First-principles data

According to r2SCAN, a Ta vacancy in a stack of monoclinic HfO2(001) between TaN(001) electrodes (interface 1, electrode-side interfacial plane, coordination 4 N + 1 O, 7.5×10^13 cm^-2) (remark: one site in one model; includes another atom's leaving its site) has a shortest distance across the vacancy, N-O of 2.69 Å.